Calculated properties

With r²SCAN+rVV10, we obtain for the reaction [C8H17S]* + Mo(CO)6 → [C8H17S]Mo(CO)5* + CO at a full inhibitor layer of 1-octanethiol (bound by OctSH → C8H17S* + ½ H2; 5.6 per nm²), less one molecule per cell, on clean (100) surface of TiN (supercell area of 1.78 nm²) (remark: not checked against measurements; from a constrained structure, not a true saddle; its electronic state is in doubt; the reference layer relaxed to a lower form) an energy barrier with respect to the adsorbed state of 3.10 eV.
With HSE06-D3(BJ)//r²SCAN+rVV10, we obtain for the reaction C6H4N3* + H2O → benzotriazole + OH* at a full inhibitor layer of benzotriazole (bound by benzotriazole + OH* → C6H4N3* + H2O; 4.2 per nm²) on amorphous HfO2 film surface with an areal OH density of 6.7/nm² (supercell area of 1.19 nm²) (remark: r2SCAN+rVV10 missed its lab check on layers' densities and losses; one patch of a glass that a learned potential made) an energy barrier with respect to the adsorbed state of 0.26 eV, a transition-state energy referenced to the reactants at infinite separation of -0.70 eV, a reaction energy before product desorption, relative to the separated reactants of -0.75 eV, a reaction energy including product desorption, relative to the separated reactants of 0.28 eV and an energy required to desorb the gaseous product of 1.02 eV.
With rev-vdW-DF2//r²SCAN+rVV10, we obtain for the reaction O-H* + AlHMe2 → O-AlHMe* + CH4 (AlHMe2 = hydridodimethylaluminium) on amorphous SiO2 film surface with an areal OH density of 4.1/nm² (supercell area of 1.45 nm²) (remark: r2SCAN+rVV10 missed its lab check on barriers; one patch of a glass that a learned potential made; the slab has a lower form) an energy barrier with respect to the adsorbed state of 0.34 eV and a transition-state energy referenced to the reactants at infinite separation of -0.86 eV.